| Formula | Space group | System | Method | Remark | Result |
|---|---|---|---|---|---|
| CuO | P63/mmc | at 1 GPa | PBE | doubtful | density of states within about 0.4 eV of the Fermi level 0.869 states/eV per atom |
| TaWMoP3 | Amm2 | - | PET-MAD-S 1.6 (machine-learned potential) | - | volume 15 Å³/atom |
| orthorhombic GeNi | - | biaxially strained by -1% in the (001) plane | PBE | - | density of states within about 0.2 eV of the Fermi level 0.310 states/eV per atom; mean in-plane stress, positive in tension -2.426 GPa |
| CdO3Zn2 | Imm2, no. 44 | biaxially strained by +0.75% in the (001) plane | HSE06@PBE | - | computed band gap 1.7 eV |
| HgSSeZn | P3m1, no. 156 | - | revPBE | - | computed band gap 0.3 eV |
| CdB4Ge | Pmmm | - | LDA | - | computed band gap 0.0 eV |
| AlCoRuSn | P4mm, no. 99 | - | PBE | - | net magnetic moment 0.1 μB/atom |
| HgOs4Pb | P-6m2, no. 187 | - | MACE-MPA-0 (machine-learned potential) | - | lowest optical phonon at the zone centre (negative if imaginary) -70.22 cm⁻¹ |
| Cl4HgZn | - | two-dimensional crystal, uniaxial ΔL/L_0 = +3% along the in-plane direction orthogonal to a shortest lattice vector | r2SCAN+rVV10 | - | ionization energy 8.0 eV |
| LaCo2In7 | I4/mmm | - | PBE | - | volume 23 Å³/atom |
| Hf5N6Nb | P-3m1, no. 164 | biaxially strained by +0.5% in the (0001) plane | PET-OMAD-S (machine-learned potential) | - | energy relative to the unstrained cell 0.743 meV/atom; mean in-plane stress, positive in tension 2.109 GPa |
| InO6Sc3 | R-3, no. 148 | - | MACE-MPA-0 (machine-learned potential) | without LO-TO splitting | highest zone-center phonon frequency 667 cm-1 |